{"compound": "oxygen vacancy with incorporated sulfur near the interface between amorphous HfO2 and the amorphous In2O3 beneath it", "system": "depth in a-HfO2 = 2.0 Å, relative to interface 1", "method": "DFT-r2SCAN", "remark": "one site in one model; shallow levels aren't counted; includes a wider rearrangement of the stack; a more oxidized form may be more stable", "lowest-formation-energy charge state with the Fermi level at the valence band edge of amorphous In2O3 [e]": 6}